Computed values

With DFT-LDA, we obtain for AlN (wurtzite), Zn content 8.33% and Ti content 8.33% of cation sites ((0001) film, ε<sub>xx</sub> = ε<sub>yy</sub> = +3%, single SQS cell (Al<sub>40</sub>Zn<sub>4</sub>Ti<sub>4</sub>N<sub>48</sub>)) (remark: not checked against measurements) an open-circuit LA velocity along c, v<sub>L</sub>^D of 9.04 km s⁻¹.
Calculations on wurtzite Al<sub>0.67</sub>Sc<sub>0.33</sub>N doped with 8.33% Ga on the cation sites ((0001) film, ε<sub>xx</sub> = ε<sub>yy</sub> = -3%, single SQS cell (Al<sub>28</sub>Sc<sub>16</sub>Ga<sub>4</sub>N<sub>48</sub>)) with r2SCAN meta-GGA (remark: not checked against measurements) yield an open-circuit LA velocity along c, v<sub>L</sub>^D of 9.23 km s⁻¹.
Calculations on wurtzite GaN doped with 4.17% B on the cation sites ((0001) film, ε<sub>xx</sub> = ε<sub>yy</sub> = +1%, single SQS cell (Ga<sub>46</sub>B<sub>2</sub>N<sub>48</sub>)) with r2SCAN meta-GGA (remark: not checked against measurements) yield an open-circuit LA velocity along c, v<sub>L</sub>^D of 8.13 km s⁻¹.
With DFT (PBEsol), we obtain for wurtzite GaN carrying Mg on the cation sublattice at 2.08% site occupancy and O on the anion sublattice at 2.08% site occupancy (stress-free, Ga<sub>47</sub>MgN<sub>47</sub>O SQS supercell, one configuration) (remark: not checked against measurements) an open-circuit LA velocity along c, v<sub>L</sub>^D of 7.92 km s⁻¹.